Ba2Ni3F15 (space group P1)
functional: r²SCAN+U
mass density: 4.66 g/cm^3
signed distance to the hull of all other phases (positive above): 51 meV/atom

RbPdAuS2 (space group C2/m)
functional: r²SCAN+rVV10
mass density: 6.12 g/cm^3
signed distance to the hull of all other phases (positive above): -9 meV/atom
E_coh per atom: 3.76 eV atom⁻¹

RhNb3S6 (space group P6322)
functional: DFT (r2SCAN)
mass density: 5.46 g/cm^3
E_coh per atom: 5.44 eV atom⁻¹
density of states at the Fermi level: 0.293 per eV per atom

ZrAl4 (space group P4/nmm)
functional: DFT (r2SCAN)
mass density: 3.88 g/cm^3
signed distance to the hull of all other phases (positive above): 27 meV/atom
E_coh per atom: 4.40 eV atom⁻¹
density of states at the Fermi level: 0.35 per eV per atom

LuOs (space group Pm-3m)
functional: DFT (r2SCAN)
mass density: 16.56 g/cm^3
signed distance to the hull of all other phases (positive above): 184 meV/atom
E_coh per atom: 6.42 eV atom⁻¹
density of states at the Fermi level: 1.18 per eV per atom

Rb3NaCr2O8 (space group P-3m1), no spin
functional: DFT (r2SCAN)
mass density: 3.57 g/cm^3
E_coh per atom: 4.50 eV atom⁻¹

Sc4Os3Ga5 (space group Amm2)
functional: DFT (r2SCAN)
mass density: 9.21 g/cm^3
E_coh per atom: 5.15 eV atom⁻¹
density of states at the Fermi level: 0.669 per eV per atom

KNa(BH4)2 (space group R-3m)
functional: DFT (r2SCAN)
mass density: 1.24 g/cm^3
signed distance to the hull of all other phases (positive above): 1 meV/atom
E_coh per atom: 3.17 eV atom⁻¹